First-principles data

Al2Te3 [Cc]; PET-OMat-S+D3(BJ) (machine-learned potential); formation enthalpy: -0.36 eV atom⁻¹ [experiment: Al2Te3 (phase not stated): formation enthalpy -78 kcal/mol (298 K, combustion microbomb calorimetry)]
B2 AgCd; PBEsol; density of states N(E) averaged over approximately EF ± 0.2 eV: 0.250 states/eV per atom; average band velocity magnitude at EF: 15.33 10⁵ m/s; GH: 26.07 GPa; polycrystalline Young's modulus (Hill): 71.69 GPa; elastic stiffness constant C11: 102.5 GPa; elastic stiffness constant C12: 91.92 GPa